Calculated properties

r²SCAN run on amorphous InGaZnO4 of low density (4.75 g/cm³), O atom (bonded to 1 In, 1 Ga and 1 Zn; 3.00 Å from the defect) at an O vacancy holding two H (charge +2; as one H on metal and a hydroxyl; the missing O was bonded to 1 In and 3 Zn; nearest metals Zn at 1.9 Å, In at 1.9 Å, Zn at 2.0 Å, Zn at 3.1 Å and Zn at 3.2 Å) (remark: not checked against measurements; a learned potential made the glass; without the cell's charged background, about 0.2 eV higher per unit of positive charge; with the core hole its sign may differ) finished: O 1s binding energy shift in the initial-state approximation, relative to the O mean in the pristine film = 0.17 eV, initial-state O 1s core-level binding energy shift relative to the same atom in the defect-free structure = 0.06 eV